Calculated properties

Mn6PdFe2 (C2/m, No. 12), (001) biaxial strain, ε = +1.6% by PBEsol (remark: not the ground state; doubtful) => lattice constant a 8.041 Å, lattice constant b 3.547 Å, lattice constant c 7.512 Å, density 9.040 g/cm³, mean distance to the nearest neighbour 2.404 Å, shortest distance from Mn to its first shell of neighbours 2.369 Å
PICl6 (P-421m, No. 113), at a pressure of 8 GPa by HSE06+D3 => lattice constant a 8.377 Å, lattice constant c 5.185 Å, density 3.382 g/cm³, mean distance to the nearest neighbour 2.133 Å, shortest distance from I to its first shell of neighbours 2.482 Å, longest distance from I to its first shell of neighbours 2.482 Å; vs experiment: PICl6 (tetragonal, P-421m) at ambient pressure: a = 9.26, c = 5.68 Å (single crystal, X-ray diffraction), density = 2.53 g/cm³ (single crystal, X-ray density from lattice constants, X-ray diffraction)
GaInCo4Y4 (C2, No. 5), treated as non-magnetic by r2SCAN => lattice constant a 9.467 Å, lattice constant b 5.391 Å, lattice constant c 7.684 Å, density 6.792 g/cm³, mean distance to the nearest neighbour 2.544 Å
CdLi2STe (P3m1, No. 156), (0001) biaxial strain, ε = +4.5% by HSE06 => lattice constant a 4.496 Å, lattice constant c 6.753 Å, density 4.017 g/cm³, mean distance to the nearest neighbour 2.666 Å, shortest distance from Cd to its first shell of neighbours 2.519 Å, longest distance from Cd to its first shell of neighbours 2.840 Å